Relaxed structures from a DFT study of interstitial F near the interface of amorphous Al2O3 on amorphous InGaZn4O7

They can include metastable forms and reference structures, such as a clean host or a free molecule. Learned potentials proposed many of the starting structures, and made any amorphous part.

A periodic cell (Al104FGa22In22O310Zn88, net moment 1 μB), relaxed in HSE06:
547
Lattice="11 11 0 -11 11 0 0 0 25.5228" pbc="T T T"
Zn 3.553 4.395 0.024
Al -7.388 12.348 0.002
Al 3.623 12.343 0.035
Zn 3.567 15.385 0.049
Zn 0.548 12.325 0.148
O -5.501 14.881 0.143
Zn 0.549 1.346 0.163
O -2.439 7.768 0.181
O 5.513 14.886 0.176
O -2.435 18.768 0.162
Al -0.314 4.595 0.318
Al -0.311 15.591 0.308
Zn 2.242 17.964 0.347
Zn 2.24 6.983 0.358
Zn -0.48 7.912 0.417
Zn -5.908 8.625 0.373
Zn 5.083 8.648 0.356
Zn -0.483 18.909 0.429
Ga -4.363 11.495 0.481
Ga 6.649 11.502 0.491
O -4.002 9.727 0.575
O 7.007 9.734 0.565
In -3.427 16.829 0.649
In -3.426 5.839 0.671
O -7.8 8.839 0.762
O 3.193 8.844 0.767
O 2.989 5.614 1.417
O -4.983 7.21 1.45
O 5.996 7.214 1.394
Zn -2.374 13.272 1.407
Zn 8.606 13.322 1.395
O 2.991 16.615 1.427
O 3.972 12.849 1.692
O -7.056 12.86 1.66
O -0.579 1.562 1.802
O -0.556 12.535 1.795
O -3.234 14.946 2.03
O -3.236 4.012 2.054
O -0.137 4.488 2.098
O 0.861 7.614 2.085
In 7.737 8.441 2.102
In -3.241 8.48 2.127
O -4.149 12.353 2.089
O 6.887 12.367 2.092
O -0.129 15.486 2.087
O 0.861 18.605 2.1
In -5.291 14.199 2.22
In 5.714 14.194 2.287
Zn 4.459 6.533 2.362
Zn 4.461 17.505 2.392
O -2.406 17.548 2.513
Zn 1.351 5.711 2.559
O -2.322 6.622 2.574
Zn -8.623 8.897 2.599
Zn 2.359 8.909 2.614
Zn 1.354 16.708 2.575
Zn -0.254 10.909 2.818
Zn 10.672 10.896 2.752
O -1.466 20.332 2.947
O -1.466 9.395 2.977
O -9.348 10.685 3.007
O 1.698 10.697 3.047
Ga -7.963 11.967 3.008
Zn 0.318 2.801 3.138
Ga 3.076 11.964 3.06
Zn 0.381 13.799 3.074
O 4.883 4.886 3.286
O 4.83 15.852 3.337
Zn -0.518 7.711 3.532
In -2.06 4.84 3.637
O -7.212 7.902 3.625
O 3.799 7.92 3.615
O 6.965 9.572 3.64
In -2.068 15.793 3.603
Zn -0.49 18.697 3.565
O -4.034 9.62 3.664
O 2.16 2.445 3.766
O -6.652 10.971 3.802
O 4.435 11.025 3.849
Zn -4.759 11.609 3.799
O 2.202 13.463 3.782
Zn 6.359 11.65 3.859
O -5.58 13.511 4.291
O 1.957 5.464 4.431
Zn -5.706 8.911 4.448
Zn 5.273 8.969 4.429
O 5.666 13.522 4.361
O 1.896 16.483 4.467
In 3.434 3.861 4.585
Ga 8.648 9.973 4.604
Ga -2.345 10.06 4.635
O -0.766 14.328 4.584
O -0.784 3.428 4.667
In 3.351 14.908 4.709
Zn -5.241 5.699 4.834
O -0.731 11.185 4.811
O 10.266 11.159 4.757
Zn -5.226 16.724 4.813
O 0.928 8.38 4.851
O 0.929 19.406 4.879
O -1.037 6.33 5.041
O -1.076 17.294 4.971
Zn 2.613 7.312 5.072
Zn -9.955 10.361 5.071
Zn 2.597 18.313 5.094
O -3.443 15.931 5.233
O -3.411 5.034 5.282
Zn 1 10.314 5.275
O 7.686 11.373 5.397
O -3.425 11.457 5.356
O -4.656 7.369 5.541
O 6.406 7.343 5.567
In 0.391 4.835 5.734
Zn -6.792 11.447 5.686
Zn 4.292 11.491 5.726
O -2.081 8.66 5.801
In 0.316 15.817 5.797
O -2.043 19.613 5.803
Ga -2.876 6.878 5.899
Zn -1.316 12.772 5.859
Ga -2.822 17.809 5.898
Zn 9.409 12.483 5.971
O 4.627 4.636 6.06
In -4.658 14.18 6.08
O 4.657 15.626 6.093
O -5.929 9.744 6.188
O 5.062 9.716 6.211
O -8.635 11.204 6.192
O 2.438 11.246 6.204
In 6.476 14.219 6.183
In -0.254 7.926 6.588
In -0.22 18.987 6.624
O 1.794 3.575 6.675
O 1.866 14.599 6.664
O -7.729 7.737 6.849
O 3.277 7.703 6.84
Zn -4.431 10.835 6.934
Zn 6.621 10.77 6.93
O -2.992 13.08 6.897
Zn 1.507 1.654 7.033
O 5.4 12.448 7.033
O -5.735 12.47 6.979
Zn 1.578 12.671 7.084
F -1.151 15.139 7.113
Zn -5.689 8.135 7.224
Zn 5.38 8.085 7.223
O 8.211 13.461 7.151
O 0.58 6.161 7.42
O 0.771 9.488 7.419
Zn 2.849 9.58 7.411
O 0.628 17.239 7.417
Zn -8.239 9.594 7.457
O -0.303 1.452 7.616
O -0.266 12.487 7.616
O 0.774 20.429 7.626
O -2.257 6.916 7.72
O -2.259 17.884 7.738
Zn 4.747 5.064 7.959
Zn 4.719 16.137 7.971
O -4.622 14.998 8.072
Zn 2.365 6.767 8.232
O 6.283 15.052 8.187
Zn 2.341 17.829 8.258
Ga 1.984 3.83 8.525
O 5.641 6.698 8.54
O -5.365 6.777 8.535
O 6.759 9.593 8.451
O -4.242 9.68 8.459
Ga 2.03 14.866 8.525
Zn -1.282 2.863 8.557
Zn 0.058 10.808 8.62
Zn -6.781 12.181 8.582
Zn 4.263 12.186 8.591
Zn -1.048 13.898 8.739
Zn 0.05 21.838 8.691
Zn -3.665 5.636 8.838
Zn -3.967 13.384 8.831
Zn 7.013 13.375 8.808
Zn -3.629 16.619 8.823
O -7.165 10.301 8.934
O 3.859 10.305 8.923
O -8.46 13.109 8.904
O 2.591 13.139 8.903
Zn -0.747 16.704 8.884
Zn -0.727 5.725 8.964
O 3.168 5.094 9.095
In -2.684 8.523 9.108
In 8.356 8.501 9.142
O 3.164 16.146 9.123
O 0.419 4.023 9.431
O -2.189 4.474 9.35
O 0.488 15.033 9.492
O -2.211 15.459 9.46
O -1.473 10.107 9.677
O 9.5 10.128 9.718
O 2.375 7.73 9.846
O -5.312 12.425 9.917
O 5.709 12.411 9.94
O 2.424 18.714 9.913
O -2.415 13.029 10.03
Zn 5.716 10.225 10.095
Zn -5.295 10.254 10.106
O 8.577 13.047 10.091
O 1.19 10.972 10.233
O -0.52 7.122 10.28
O -9.826 10.967 10.302
O -0.521 18.083 10.263
O -3.443 7.109 10.411
Zn -5.457 7.29 10.403
Zn 5.558 7.26 10.398
O -3.441 18.102 10.43
In -8.145 9.612 10.707
In 2.862 9.612 10.677
Ga -2.407 11.361 10.795
Ga 8.564 11.377 10.84
In -8.854 12.692 10.996
In 2.156 12.698 10.985
Ga -2.562 3.684 11.116
Ga 1.119 7.258 11.066
Ga 1.105 18.256 11.071
Zn 3.487 5.097 11.234
O 4.769 8.826 11.229
Ga -2.577 14.681 11.158
Zn 3.49 16.119 11.232
O -6.216 8.857 11.255
Zn 0.416 4.404 11.397
Zn -0.193 9.967 11.383
O -3.807 10.412 11.372
O 7.172 10.397 11.388
Ga -5.602 13.452 11.408
Ga 5.418 13.477 11.399
O -4.402 14.872 11.376
O 6.62 14.898 11.363
Zn 0.423 15.427 11.448
Zn -0.221 20.962 11.428
O -7.297 14.175 11.497
O 3.718 14.189 11.504
Zn -1.996 6.971 11.723
Zn -1.984 17.932 11.726
O -7.497 11.321 11.822
O 3.49 11.313 11.815
O -1.391 4.941 11.852
O 4.958 6.136 11.948
O -1.386 15.93 11.912
O -6.034 6.153 11.95
O 1.221 8.816 12.035
O 1.728 5.767 12.054
O -1.171 11.443 12.13
O 1.735 16.78 12.084
O 1.201 19.803 12.055
O 0.726 2.658 12.164
O 9.783 11.419 12.196
O 0.744 13.659 12.169
O -1.578 8.669 12.647
O -1.58 19.635 12.658
Zn -4.515 5.303 12.785
Zn -4.526 16.296 12.796
O -2.53 2.645 12.901
O -2.536 13.609 12.884
Zn -6.254 7.857 12.987
Zn 4.739 7.85 12.974
Zn -3.243 9.594 13.026
Zn 7.759 9.572 13.032
Ga -0.808 1.972 13.133
O -5.368 12.624 13.144
O 5.635 12.637 13.138
Ga -0.797 12.971 13.123
Al -6.882 11.536 13.43
Al 4.121 11.537 13.416
O -2.99 6.247 13.618
O -3.007 17.233 13.64
Zn 0.04 8.588 13.686
Zn 0.035 19.57 13.709
Zn -1.326 5.29 13.802
O 3.019 7.538 13.887
Zn -1.332 16.3 13.85
O 3.029 18.543 13.902
Al 2.018 6.076 14.041
Al 2.033 17.078 14.044
O -4.643 8.339 14.11
O 6.339 8.331 14.107
Ga -3.881 13.412 14.121
Ga 7.121 13.421 14.121
Zn -6.688 14.253 14.099
Zn 4.314 14.255 14.079
Zn 1.564 2.703 14.159
O 2.734 4.434 14.241
O 0.236 6.68 14.233
Zn 1.568 13.693 14.164
O 4.232 9.993 14.34
O -7.817 12.666 14.288
O 3.188 12.664 14.28
O 6.192 15.068 14.343
O 2.736 15.433 14.251
O 0.248 17.668 14.268
O 0.197 1.255 14.436
O -0.446 3.749 14.404
O -6.764 9.994 14.352
O 0.194 12.243 14.427
O -0.463 14.729 14.411
O -4.811 15.057 14.35
O -3.775 10.649 14.617
O 7.222 10.635 14.617
O 1.249 9.633 14.845
Al 2.866 8.925 14.949
O 1.249 20.636 14.852
Al -3.423 7.322 14.978
Al -8.134 8.93 14.961
Al -3.445 18.319 14.987
Al -5.197 9.77 15.259
Al 5.794 9.766 15.255
Al -10.626 11.007 15.571
Al 0.376 11.002 15.568
O -1.952 7.832 15.85
O -3.193 12.892 15.775
O 7.803 12.886 15.774
O -1.984 18.836 15.862
O 4.344 5.687 16.019
O 1.824 6.012 15.994
O -1.279 10.427 15.972
O 9.722 10.424 15.969
Al -2.865 11.186 15.992
Al 8.132 11.178 15.988
O 4.359 16.686 16.022
O 1.859 17.016 16.02
Al -0.23 3.791 16.12
Al 0.192 6.72 16.057
Al -0.233 14.772 16.124
Al -5.104 15.774 16.067
Al 5.905 15.777 16.058
Al 0.227 17.701 16.087
Al 2.962 4.441 16.156
O -4.178 6.379 16.234
O -6.409 14.244 16.173
O 4.593 14.239 16.162
Al 2.982 15.428 16.159
O -4.2 17.375 16.24
O 1.499 3.264 16.271
O 1.5 14.261 16.272
O -0.894 5.433 16.594
O -7.814 8.422 16.605
O 3.185 8.416 16.594
O -5.663 11.168 16.563
O 5.333 11.165 16.559
O -0.881 16.423 16.601
O -4.633 8.904 16.704
O 6.349 8.898 16.702
O -3.6 4.16 16.977
Al -1.265 8.968 16.975
O -3.596 15.161 16.982
Al -1.269 19.963 16.973
O 0.335 8.197 17.071
O -10.089 11.548 17.072
O 0.916 11.545 17.067
Al -6.157 12.783 17.123
Al 4.844 12.781 17.118
O 0.333 19.19 17.077
O -1.148 2.889 17.248
O -1.148 13.878 17.258
Al 3.507 6.494 17.411
Al 3.5 17.488 17.405
Al 1.621 2.007 17.541
Al -2.454 5.375 17.541
Al 1.623 13.004 17.543
Al -3.035 13.541 17.532
Al 7.967 13.542 17.523
Al -2.445 16.37 17.547
O -3.26 11.015 17.734
O 7.737 11.002 17.729
Al -4.585 7.46 17.795
Al 6.416 7.456 17.795
Al 1.925 8.656 17.831
Al 1.924 19.653 17.841
O 3.065 4.732 17.94
O -7.713 12.534 17.949
O 3.29 12.536 17.949
O 3.08 15.719 17.944
Al -4.915 10.247 17.981
Al 6.081 10.242 17.976
O -4.829 13.342 18.212
O 6.172 13.341 18.208
O -5.986 6.571 18.44
O 5.017 6.564 18.442
O -3.225 6.601 18.569
O 2.416 7.2 18.626
O -3.222 17.597 18.569
O 2.411 18.191 18.628
O -1.517 9.434 18.673
O -1.511 20.433 18.671
O -8.784 10.036 18.846
O 2.217 10.037 18.842
O 1.092 2.947 18.933
O 1.094 13.942 18.936
Al -0.805 3.08 19.1
O -1.837 4.58 19.097
O -5.011 8.824 19.08
O 5.989 8.821 19.08
O -2.212 12.902 19.096
O 8.792 12.898 19.081
Al -0.803 14.076 19.11
O -1.83 15.579 19.103
Al -2.06 11.142 19.242
Al 8.94 11.138 19.234
O -5.912 11.133 19.326
O 5.09 11.132 19.323
Al -7.672 11.338 19.253
Al 3.331 11.339 19.253
Al 2.507 4.191 19.494
Al 2.513 15.184 19.496
Al -5.262 14.101 19.723
Al 5.74 14.1 19.719
O -4.553 4.695 20.052
O 1.132 5.302 20.069
Al -2.824 5.631 20.149
Al -5.813 5.934 20.077
Al 5.188 5.934 20.08
Al -0.996 8.509 20.066
O -7.057 14.11 20.107
O 3.946 14.106 20.113
O -4.552 15.694 20.055
O 1.139 16.292 20.074
Al -0.994 19.509 20.066
O 0.729 8.415 20.151
Al -2.822 16.631 20.15
O 0.732 19.413 20.153
Al 2.026 6.963 20.331
O -0.327 11.254 20.263
O 10.674 11.255 20.263
Al 2.029 17.956 20.335
Al -9.822 10.148 20.425
Al 1.18 10.148 20.422
O -1.671 7.002 20.465
O -1.67 18.003 20.464
O 3.567 5.579 20.635
Al -5.953 8.639 20.567
Al 5.047 8.642 20.567
O -3.243 10.809 20.558
O 7.758 10.81 20.553
O 3.571 16.575 20.641
O -8.554 11.421 20.79
O 2.447 11.42 20.789
O -0.478 3.035 20.938
Al -4.895 11.344 20.86
Al 6.108 11.345 20.856
O -0.47 14.028 20.948
O -7.68 8.328 20.973
O 3.318 8.333 20.972
O -5.098 13.067 21.146
O 5.911 13.069 21.143
O -5.142 7.155 21.19
O 5.856 7.157 21.19
Al 0.56 4.368 21.415
Al 0.569 15.36 21.424
O -1.483 9.19 21.646
O -1.481 20.192 21.643
Al -0.259 1.434 21.66
O -5.699 9.983 21.657
O 5.301 9.987 21.654
Al -0.252 12.425 21.669
Al -6.743 13.629 21.843
Al 4.271 13.631 21.849
O 2.177 3.768 22.031
O -2.635 5.553 22.02
O 2.185 14.764 22.045
O -2.634 16.554 22.017
O 1.836 6.644 22.133
O 1.839 17.638 22.137
Al -1.975 7.299 22.187
Al -2.595 10.489 22.226
Al 8.409 10.494 22.221
Al -1.975 18.301 22.186
O -10.053 10.078 22.361
O 0.945 10.081 22.357
Al 3.279 5.336 22.499
O -1.763 12.127 22.524
O 9.233 12.136 22.517
Al 3.284 16.332 22.509
Al -8.656 11.322 22.579
Al 2.352 11.321 22.578
Al -8.017 8.064 22.74
Al 2.982 8.067 22.74
O -7.046 12.149 22.771
O 3.962 12.149 22.767
O -6.292 15.081 22.81
O 4.715 15.078 22.825
O 1.062 1.623 22.922
O 1.07 12.617 22.932
O -0.221 4.822 22.954
O -3.367 7.929 23.014
O 7.633 7.935 23.008
O -4.163 11.323 22.986
O 6.839 11.326 22.984
O -0.22 15.826 22.953
Al -5.023 7.213 23.083
Al 5.976 7.218 23.08
O -6.785 6.823 23.16
O 4.213 6.824 23.157
Al -2.052 4.593 23.338
O -0.565 7.496 23.266
Al -2.049 15.59 23.33
O -0.563 18.497 23.262
Al -0.386 9.31 23.361
Al -5.934 10.558 23.377
Al 5.071 10.566 23.376
O -3.446 14.382 23.391
O 7.551 14.388 23.4
Al -0.386 20.31 23.365
O -7.74 9.842 23.473
O 3.259 9.845 23.473
Al -3.103 12.662 23.537
Al 7.895 12.667 23.535
Al 0.821 6.362 23.644
Al 0.817 17.361 23.642
Al 1.635 3.274 23.753
Al 1.653 14.267 23.768
O -2.04 9.945 23.891
O 8.965 9.953 23.886
Al -4.962 15.219 23.989
Al 6.039 15.22 24.015
O 2.272 5.094 24.074
O -5.244 8.864 24.089
O 5.755 8.871 24.078
O 2.28 16.091 24.087
O -4.468 5.882 24.226
O 1.939 7.872 24.208
O -4.464 16.877 24.207
O 1.94 18.87 24.208
Al 7.702 8.895 24.547
Al -3.302 8.887 24.553
O -8 13.741 24.743
O 3.014 13.734 24.767
Al -8.883 9.568 24.988
Al 2.119 9.572 24.988
O 0.382 3.172 25.077
O -1.929 4.757 25.118
O 0.298 9.543 25.069
O -5.957 11.407 25.065
O 5.051 11.41 25.073
O 0.388 14.164 25.078
O -1.925 15.751 25.106
O 0.297 20.534 25.076
O -2.991 12.468 25.259
O 8.015 12.481 25.256
O 0.346 6.161 25.41
O 0.346 17.162 25.409
O -8.833 11.321 25.47
O 2.179 11.319 25.48
